Computed values

PBEsol ΔSCF on r2SCAN+rVV10 geometries predicts that a C atom (bonded to 3 H and C; one of 2 alike) of intact adsorbed AlMe2(OiPr) on pristine (0001) facet of α-phase Al2O3 (coverage = 0.73/nm2) (remark: its lab check passed, but had no case like this; at best metastable, as a reacted form is lower) has a C 1s core-electron binding energy (CEBE) from the adsorbate-free substrate's vacuum level on a scale anchored to one measured line of 290.02 eV.
RPBE//rev-vdW-DF2 gives an adlayer of atomic H on Al/Ni-terminated NiAl(110) (0.94 nm² cell) (remark: not checked against measurements; the surface itself rearranges) an adlayer formation energy per adsorbate at 21.3/nm², with gas-phase H2 as the reference state of 0.14 eV and an adlayer formation energy per adsorbate at 23.4/nm², with gas-phase H2 as the reference state of 0.19 eV.
optB88-vdW//rev-vdW-DF2 gives the reaction Ir(chd)* + O* → Ir* + cyclo[CH(O)CHCH2CH2CHCH]* on Ir(111) (chd: 1,3-cyclohexadiene) (remark: the same calculation in rev-vdW-DF2 missed its lab check; the saddle is only one stage's, and another may be higher; a much lower path may exist; DFT didn't follow the whole path) a transition-state energy relative to the separately adsorbed reactants of 2.18 eV.
r²SCAN gives an O atom (bonded to 1 In and 3 Zn; 3.05 Å from the defect) at an O vacancy (charge 0; the missing O was bonded to 1 In, 1 Ga and 2 Zn; nearest metals Ga at 1.7 Å, In at 1.8 Å, Zn at 1.9 Å, Zn at 2.8 Å and Zn at 2.9 Å) in amorphous In-Ga-Zn oxide (In:Ga:Zn = 5:1:6) (remark: not checked against measurements; a learned potential made the glass; with the core hole its sign may differ) an initial-state O 1s core-level binding energy shift relative to the O average in the defect-free film of -0.21 eV and an initial-state O 1s core-level binding energy shift relative to the same atom in the defect-free structure of -0.19 eV.
r2SCAN ΔSCF on r2SCAN+rVV10 geometries predicts that a C atom (in a molecule with no bond to the surface; bonded to 3 H and C; one of 3 alike) of intact adsorbed NEt3 on amorphous SiO2 bearing 4.1 OH groups per square nanometer (coverage = 0.69/nm2) (remark: its lab check passed, but had no case like this; one small patch, and a learned potential made the glass; the surface is metastable, as it has a lower form; at best metastable, as a reacted form is lower) has a C 1s core-electron binding energy (CEBE) from the adsorbate-free substrate's vacuum level on a scale anchored to one measured line of 290.36 eV.
rev-vdW-DF2 on r2SCAN+rVV10 geometries gives the reaction Si-Si + H2O → Si-OH + H-Si of one molecule with one Si-Si bond in a-Si:H (10% H, H12Si108 cell) (scission of a representative 2.34 Å Si–Si bond, attacked end attached to 4 Si, leaving end to 4 Si at 106°, 106° and 109° relative to the scissile bond) (remark: barely checked against measurements; a learned potential made the glass; other bonds change too; probably about 0.2 eV too low, to judge by coupled cluster on molecules; the highest of 2 saddles; a higher saddle may lie on the way) a reaction barrier measured from the molecule's most stable state beside the bond of 0.81 eV.
r2SCAN-D4/SMD//B3LYP-D4 gives the reaction of the OH⁻ anion with GeH3–SiH3 (model compound for SiGe) that cleaves the Ge–Si linkage in water (3 extra explicit H2O, [etchant] = 1 M, direct route, no adduct) (remark: this method missed its lab check; the change with temperature is unreliable; ωB97M-V's barriers for Ge and SiGe are far above those from measured etch rates) a per-bond log10 TST rate (rate in s⁻¹) for 1 M etchant at T = 80 °C of -5.5.
r2SCAN+rVV10 with PBEsol's Born charges and ε∞ predicts that perovskite LaScO3 ((111) film at 0% biaxial strain, space group Pnma, pseudocubic axes a ≤ b ≤ c, single domain at 0 K and fixed strain) (remark: not checked against measurements; functionals give different space groups) has an effective out-of-plane k value over ±1 MV/cm of 29.6, an electric-field-induced polarisation normal to the film plane at 1 MV/cm of 2.53 μC/cm2 and a volumetric energy storage density (ESD) at 1 MV/cm applied across the film thickness of 1.25 J/cm³.
harmonic transition-state theory on rev-vdW-DF2 gives *CH3O → *CH3 + *O over Pt(111) (remark: this method missed its lab check on barriers) a log₁₀ of the forward rate constant kf (s⁻¹) at 200 °C of -1.1, a log₁₀ of the forward rate constant kf (s⁻¹) at 300 °C of 1.4, a log₁₀ of the forward rate constant kf (s⁻¹) at 400 °C of 3.1 and a log10 of the reverse rate coefficient in s⁻¹ per surface site at 300 °C, for unit coverages of the reacting species of -2.1.
RPBE predicts that regular aluminum-oxygen bond near the interface of amorphous Al2O3 on amorphous InGaZn4O7 (0.9 Å into the amorphous Al2O3 from interface 1, total charge 0, reaction: Al-O + H2 → Al-H + H-O) (remark: one path at one site in one model; the reactants have a lower arrangement; not checked against measurements) has an EIS − E(site⁰) − E(H2, gas) of 1.59 eV.
r²SCAN predicts that Tc replacing Hf in monoclinic HfO<sub>2</sub> in P2<sub>1</sub>/c (spin magnetic moments of 2 and 3 μB in charge states +1 and 0, respectively) (remark: the host also self-traps holes; from an extrapolated curve; such barriers missed their lab check, and real ones can be far lower) has a classical activation energy for hole capture at charge 0, from the CC diagram of 0.02 eV.
optB88-vdW//rev-vdW-DF2 predicts that the reaction CH2CH(CH2)O* + O* → CH2CH(CH)O* + OH* on Mo(321) (remark: not checked against measurements) has a surface reaction energy ΔE, each adsorbate in its own cell of 0.60 eV.
HSE06 on r2SCAN geometries predicts that an In atom (bonded to 5 O at 2.09 to 2.16 Å) in InGaZnO4 in a low-density amorphous state at 5.53 g/cm³ (pristine, quenched model 4) (remark: such values missed their lab check, which had only other elements; a learned potential made the glass) has a ¹¹⁵In quadrupolar coupling constant C_Q of 229 MHz.
optB88-vdW//rev-vdW-DF2 gives the reaction MoH(Cp)* → MoH* + (Cp)* on Mo/N-terminated β-Mo2N(001) (remark: this method puts whole depositions too far uphill) a surface reaction energy ΔE, each adsorbate in its own cell of 0.94 eV.
r2SCAN-D4//ωB97X-D3(BJ) predicts that the gas-phase ion-pair formation e⁻ + CH2FCHF2 → CHF2CH2⁺ (rearranged) + F⁻ + e⁻ (parent molecule: 1,1,2-trifluoroethane) (remark: not checked against measurements) has a thermodynamic threshold energy at 0 K of 8.86 eV.
optB88-vdW//rev-vdW-DF2 gives the reaction Ni(Cp)* → Ni* + (Cp)* on Ni(111) (remark: the same calculation in rev-vdW-DF2 missed its lab check) an ETS − EIS, with the adsorbed reactant as initial state of 0.50 eV.
HSE06 predicts that an in-plane Se divacancy in free-standing puckered monolayer SnSe (remark: a charge is only barely stable) has a q at EF = E_VBM + Eg/2 of 0.00 e, a highest stable charge state of 2 e and a most negative stable charge state of -2 e.
TASK on r2SCAN geometries gives 4H-SiC:As (P63mc, [As] = 1.0×10²¹ cm⁻³, 2.08% of C sites) (dopants: neutral and periodic, site: hexagonal, neighbors: 4 Si, lattice: undoped r2SCAN, site symmetry: 3m, SOC: off) (remark: the same calculation in HSE06 missed its lab check; another form is close in energy, and other methods may prefer it) an optical effective mass along the c axis (undoped host, rigid bands, same electron concentration) of 0.554 m0 and an optical effective mass perpendicular to the c axis (undoped host, rigid bands, same electron concentration) of 0.371 m0.
PBEsol+SOC + Landauer transport gives the asymmetric 43.2° grain boundary (5 -8 4)/(-10 -2 1) (Σ35) in fluorite PtAl2 (remark: the same calculation in r2SCAN missed its lab check on pure metals' clean boundaries; may depend on the cell's size) a specific resistance of 0.951 fΩ m², an average reflection probability R for electrons incident from the (5 -8 4) grain of 45.8 %, an average reflection probability R for electrons incident from the (-10 -2 1) grain of 45.0 % and a ballistic Landauer conductance per unit area of 0.4773 ×10¹⁵ S/m².
ωB97M-V/C-PCM//B3LYP-D4 with no outer waters predicts that the aqueous equilibrium [BiF4(H2O)]⁻ + F⁻ ⇌ [BiF5]²⁻ + H2O (remark: the same calculation in ωB97M-V/SMD missed its lab check) has a binding constant expressed as log10 K at 25 °C of 9.7.
r2SCAN+rVV10 predicts that an unsupported 6-cation-layer (001) slab cleaved from ferroelectric o-ZrO2 (Pca21) (polar axis ∥ c, 2 (O → 2 F)/27 Å² on each face, +/− faces defined by as-cut P) (remark: not checked against measurements; the film left that phase as it relaxed, and what it became depends on the search) has a (d_1,2 − d_bulk)/d_bulk for cation planes numbered from the +P face of 11.1 %, a (d_2,3 − d_bulk)/d_bulk for cation planes numbered from the +P face of -7.8 %, a (d_3,4 − d_bulk)/d_bulk for cation planes numbered from the +P face of 11.1 %, a (d_4,5 − d_bulk)/d_bulk for cation planes numbered from the +P face of -7.7 % and a (d_5,6 − d_bulk)/d_bulk for cation planes numbered from the +P face of 11.1 %.
ωB97M-V/SMD//B3LYP-D4 with no outer waters predicts that [Sb(HO2)3(OH)3]⁻ dissolved in water (octahedral, singlet, ligand bound by 3 O, protonated at O ×3; ligand, in any protonation state: peroxide) has a HOMO level of -9.716 eV, an E_LUMO (possibly a diffuse state) of 0.276 eV, a ΔE_solv (continuum model) of -283.0 kJ mol⁻¹ and an electric dipole moment with respect to the center of mass of 5.65 D.
r²SCAN predicts that wurtzite AlN doped with 8.33% Lu on the cation sites ((0001) film, εxx = εyy = -2%, single SQS cell (Al44Lu4N48), single ferroelectric domain) (remark: the same calculation in r2SCAN+rVV10 missed its lab check) has a d33,f along the film normal of 3.25 pm/V.
PBEsol + Boltzmann transport with a constant mean free path gives hexagonal Rh2SiY in P6_3/mmc (geometry optimized at the r²SCAN level) (remark: the same calculation in r2SCAN missed its lab check; a component's sign depends on the scattering that is assumed; so anisotropic that a polycrystal's value can lie far from the mean) an ordinary RH at 295 K (H ∥ a, low-field limit, negative if electron-like) of -0.083 ×10⁻¹⁰ m³/C, a weak-field ordinary Hall constant at 295 K for a c-axis field (positive if hole-like) of -6.27 ×10⁻¹⁰ m³/C and a directionally averaged low-field Hall coefficient R0 at T = 295 K of -2.15 ×10⁻¹⁰ m³/C.
rev-vdW-DF2 predicts that free-standing 2H-MoS2 monolayer with an adsorbed Ni atom (remark: not checked against measurements) has a ΔHf(q = 0) vs fcc Ni of 1.45 eV.
ωB97X-D3(BJ) predicts that the gas-phase reaction RuO4 + HOSiH2OSiH2OH → RuO3(OSiH2OSiH2OH)(OH) (second reactant: a molecular model of a pair of neighbouring silanols; surface modeled: silica) has a ΔS‡ (298 K, 1 bar, singlet path, vs. separated reactants) of -182.0 J/(mol K) and a zero-point energy correction to the activation enthalpy from separated reactants (singlet pathway) of -3.5 kJ mol⁻¹.
PBE0-D3(BJ)//ωB97X-D3(BJ) gives the gas-phase dissociative ionization e⁻ + C2H3F → CH2=CF⁺ + H + 2 e⁻ (parent molecule: fluoroethylene) a thermodynamic threshold energy at 0 K of 13.44 eV.
detailed balance with unit sticking on rev-vdW-DF2 predicts that C2H2 on tetragonal WSi2(112) with Si termination (remark: this method missed its lab check on binding energies) has a log10 k_des(200 °C) in s⁻¹ of -6.2, a log10 k_des(300 °C) in s⁻¹ of -2.1 and a log10 k_des(400 °C) in s⁻¹ of 0.8.
ωB97X-D3(BJ) gives gaseous Nb(NMe2)2⁻ (triplet, anion of: bis(dimethylamido)niobium) a Nb–N interatomic distance (central atom to ligand) of 2.010 Å and a nitrogen–niobium–nitrogen angle of 141 deg.
r2SCAN+rVV10//rev-vdW-DF2 predicts that adsorbed cyclo[CH2CHCHCHCHCH] on the Al-terminated Al3Ti(110) surface (remark: the same calculation in rev-vdW-DF2 missed its lab check) has a reaction energy of formation from gaseous CH4 and gaseous H2 of 6.90 eV.
r2SCAN+rVV10//rev-vdW-DF2 predicts that the reaction Rh(EtCp)(chd)* → Rh(cyclo[C(CHCH3)CHCHCHCH])(chd)* + H* on Rh(111) precovered with 10.2 H per nm² (1.57 nm² cell, chd: 1,3-cyclohexadiene) (remark: the same calculation in rev-vdW-DF2 missed its lab check on clean surfaces' barriers; any barrier to entering the layer is left out; the slab's lower magnetic state isn't used) has an ETS − E(gas-phase reactant) of -1.43 eV.
LDA predicts that polar orthorhombic (Pca21) HfO2 with Y on 6.25% of the cation sites and compensating vacancies on 1.56% of the O sites, with the dopants filling adjacent cation planes in turn, normal to the polar phase's c axis (stress-free, Hf30Y2O63 cell) (remark: not checked against measurements) has an orientationally averaged ε∞ of 5.10.